Computed values

Task: estimate the transition-state theory on RPBE with r2SCAN+rVV10's prefactor result for a F adatom on Mo(110) (remark: the same calculation in r2SCAN+rVV10 missed its lab check on barriers; only a scale, as the barrier is under 3 kT).
Answer: hop frequency per pathway in the easiest direction at 25 °C 3.2e+12 s⁻¹, hop frequency per pathway in the easiest direction at 100 °C 3.4e+12 s⁻¹, hop frequency per pathway in the easiest direction at 250 °C 3.5e+12 s⁻¹ and hop frequency per pathway in the easiest direction at 400 °C 3.7e+12 s⁻¹

Task: estimate the transition-state theory on PBEsol with r2SCAN+rVV10's prefactor result for Cu/Ru(0001) (single adatom, 1.5% biaxial compression) (remark: not checked against measurements; only a scale, as the barrier is under 3 kT).
Answer: hop frequency per pathway in the easiest direction at 250 °C 1.5e+11 s⁻¹ and hop frequency per pathway in the easiest direction at 400 °C 2.6e+11 s⁻¹

Q: What does transition-state theory on PBEsol give for an isolated Rh adatom on Rh(111) biaxially compressed by 3% (remark: not checked against measurements; only a scale, as the barrier is under 3 kT)?
A: The hop frequency per pathway in the easiest direction at 400 °C is 1.3e+11 s⁻¹.

Task: estimate the transition-state theory on r2SCAN+rVV10 result for a single Pd adatom on one layer of pseudomorphic Pd on W(110) (remark: not checked against measurements; the added element's arrangement is assumed).
Answer: hop frequency per pathway in the easiest direction at 25 °C 5.1e+06 s⁻¹, hop frequency per pathway in the easiest direction at 100 °C 6.5e+07 s⁻¹, hop frequency per pathway in the easiest direction at 250 °C 1.2e+09 s⁻¹ and hop frequency per pathway in the easiest direction at 400 °C 5.9e+09 s⁻¹

Task: estimate the transition-state theory on r2SCAN+rVV10 result for an isolated Cu adatom on a pseudomorphic Ru monolayer on Ir(111) (remark: not checked against measurements; the program warned about an electronic state; the added element's arrangement is assumed; only a scale, as the barrier is under 3 kT).
Answer: hop frequency per pathway in the easiest direction at 400 °C 1.9e+11 s⁻¹

Task: estimate the transition-state theory on PBEsol with r2SCAN+rVV10's prefactor result for a lone Cu adatom on an Ni-doped Cu(111) surface (1/4 of top-layer sites substituted) (remark: not checked against measurements; the added element's arrangement is assumed).
Answer: hop frequency per pathway in the easiest direction at 25 °C 9.8e+08 s⁻¹, hop frequency per pathway in the easiest direction at 100 °C 4.5e+09 s⁻¹, hop frequency per pathway in the easiest direction at 250 °C 2.6e+10 s⁻¹ and hop frequency per pathway in the easiest direction at 400 °C 6.7e+10 s⁻¹

Q: What does transition-state theory on RPBE with r2SCAN+rVV10's prefactor give for a single Mo adatom on Ta(110) with Ag in a quarter of its top layer (remark: not checked against measurements; the added element's arrangement is assumed)?
A: The hop frequency per pathway in the easiest direction at 25 °C is 3.9e-07 s⁻¹, the hop frequency per pathway in the easiest direction at 100 °C is 0.0029 s⁻¹, the hop frequency per pathway in the easiest direction at 250 °C is 73 s⁻¹ and the hop frequency per pathway in the easiest direction at 400 °C is 20000 s⁻¹.